Calculated properties

| crystal | space group | method | electron density of states mass [m_e] | effective density of conduction states at 300 K [per cm³] | distance to the next conduction band [eV] | hole mass [m_e] | hole density of states mass [m_e] | effective density of valence states at 300 K [per cm³] |
|---|---|---|---|---|---|---|---|---|
| perovskite CsCaCl₃ | - | r2SCAN+rVV10 | 1.9 | 6.4e+19 | 0.00 | 2.4 | 8.7 | 6.5e+20 |
| CaHoCuSe₂S | No. 63 | r²SCAN | 0.70 | 1.5e+19 | 0.40 | 0.98 | 1.1 | 2.9e+19 |